Crystal; Case; Method; Remark; Result
gallium zinc oxide (amorphous, 1 Ga per 5 Zn); "O atom (bonded to 2 Ga and 1 Zn; 3.04 Å from the defect) at interstitial H (charge -1; as a hydroxyl; nearest metals Ga at 2.4 Å, Zn at 2.4 Å, Zn at 2.8 Å, Zn at 3.0 Å and Zn at 3.1 Å)"; LAK on r²SCAN geometries; "such values missed their lab check; a learned potential made the glass; metals trap two of the electrons, and in HSE06 such forms are almost never as stable as charge +1; includes a lasting rearrangement of the glass"; ¹⁷O QCC (C_Q) 4.08 MHz
amorphous indium gallium zinc oxide with an atomic ratio of In:Ga:Zn = 1:3:6; O atom (bonded to 1 Ga and 2 Zn at 1.82 to 1.97 Å), pristine, quenched model 8; LAK on r²SCAN geometries; "such values missed their lab check; a learned potential made the glass"; ¹⁷O QCC (C_Q) 4.80 MHz
indium zinc oxide (amorphous, 5 In per 1 Zn); "O atom (bonded to 3 In; 2.57 Å from the defect) at an O vacancy holding one H (charge -1; as H on metal; the missing O was bonded to 4 In; nearest metals In at 2.0 Å, In at 2.2 Å, In at 2.3 Å, In at 2.4 Å and Zn at 3.3 Å)"; DFT (r2SCAN); "such values missed their lab check; a learned potential made the glass; it may ionize in a larger cell; metals trap two of the electrons, and in HSE06 such forms are almost never as stable as charge +1"; "¹⁷O QCC (C_Q) 2.10 MHz; η_Q 0.44"
amorphous indium gallium zinc oxide with an atomic ratio of In:Ga:Zn = 1:1:2; "O atom (bonded to 3 Zn; to 1 In and 3 Zn without the defect; 2.92 Å from the defect) at interstitial H (charge -1; as H on metal; nearest metals Zn at 1.6 Å, In at 1.9 Å, Ga at 2.5 Å, Ga at 3.0 Å and Ga at 3.4 Å)"; DFT (r2SCAN); "such values missed their lab check; a learned potential made the glass; usually not the lowest form at this charge; includes a lasting rearrangement of the glass"; "¹⁷O QCC (C_Q) 2.65 MHz; η_Q 0.55"
amorphous indium gallium zinc oxide with an atomic ratio of In:Ga:Zn = 5:1:6; O atom (bonded to 2 In and 2 Zn at 1.96 to 2.35 Å), pristine, quenched model 5; r²SCAN with semicore states; "such values missed their lab check; a learned potential made the glass"; ¹⁷O QCC (C_Q) 2.50 MHz
amorphous indium gallium zinc oxide with an atomic ratio of In:Ga:Zn = 2:1:3; "O atom (bonded to 3 In and 1 Zn; 3.41 Å from the defect) at an O vacancy holding one H (charge +1; as H on metal; the missing O was bonded to 2 In and 2 Zn; nearest metals Zn at 2.0 Å, In at 2.3 Å, In at 2.3 Å, Zn at 3.0 Å and Zn at 3.1 Å)"; HSE06 on r²SCAN geometries; "such values missed their lab check; a learned potential made the glass"; ¹⁷O QCC (C_Q) 2.28 MHz
a-In2O3; "O atom (bonded to 4 In; 3.77 Å from the defect) at an O vacancy (charge +2; the missing O was bonded to 3 In; nearest metals In at 2.1 Å, In at 2.2 Å, In at 2.4 Å, In at 2.8 Å and In at 3.3 Å)"; LAK on r²SCAN geometries; "such values missed their lab check; a learned potential made the glass"; ¹⁷O QCC (C_Q) -1.31 MHz
amorphous Ga-Zn oxide (Ga:Zn = 5:1); O atom (bonded to 2 Ga and 1 Zn at 1.82 to 2.07 Å), defect-free, quenched sample 8; LAK on r²SCAN geometries; "such values missed their lab check; a learned potential made the glass; the sign means little, as η is near 1"; ¹⁷O QCC (C_Q) 4.11 MHz
indium gallium oxide (amorphous, 2 In per 1 Ga); "O atom (bonded to 2 In and 1 Ga; 3.79 Å from the defect) at interstitial H (charge +1; as a hydroxyl; nearest metals In at 2.5 Å, In at 2.7 Å, In at 2.7 Å, In at 2.8 Å and In at 2.9 Å)"; LAK on r²SCAN geometries; "such values missed their lab check; a learned potential made the glass"; ¹⁷O QCC (C_Q) 5.08 MHz
amorphous In-Ga-Zn oxide (In:Ga:Zn = 3:2:1); "O atom (bonded to 1 In and 2 Ga; 2.15 Å from the defect) at interstitial H (charge +1; as a hydroxyl; nearest metals In at 2.5 Å, In at 2.5 Å, In at 2.6 Å, In at 3.1 Å and Ga at 3.3 Å)"; HSE06 on r²SCAN geometries; "such values missed their lab check; a learned potential made the glass; the sign means little, as η is near 1"; ¹⁷O QCC (C_Q) 4.90 MHz
amorphous indium gallium zinc oxide with an atomic ratio of In:Ga:Zn = 2:3:1; "O atom (bonded to 1 In, 1 Ga and 2 Zn; 3.94 Å from the defect) at interstitial H (charge -1; as a hydroxyl; nearest metals In at 2.6 Å, In at 2.7 Å, In at 2.7 Å, In at 2.8 Å and In at 2.9 Å)"; HSE06 on r²SCAN geometries; "such values missed their lab check; a learned potential made the glass; it may ionize in a larger cell; metals trap two of the electrons, and in HSE06 such forms are almost never as stable as charge +1; includes a lasting rearrangement of the glass"; ¹⁷O QCC (C_Q) 1.97 MHz
amorphous In-Zn oxide (In:Zn = 1:2); O atom (bonded to 1 In and 3 Zn at 1.95 to 2.28 Å), defect-free, quenched sample 3; r²SCAN with semicore states; "such values missed their lab check; a learned potential made the glass"; ¹⁷O QCC (C_Q) 3.51 MHz